Computed values

According to HSE06+D3(BJ), C10H4Br2N4S4 (P21/c) (at 4 GPa) has a theoretical band gap of 1.88 eV. According to evGW0@r2SCAN, SSe5SnTi2 (P3m1) (same cell size and shape as Hf2SnSSe5) has a theoretical band gap of 1.02 eV. At the HSE06 hybrid DFT level, strontium magnesium fluoride (I41/a) shows a theoretical band gap of 9.04 eV. At the HSE06 hybrid DFT level, Co6PtNi (C2/m) (+2.4% uniaxial strain along [100]) shows a theoretical band gap of 0.00 eV.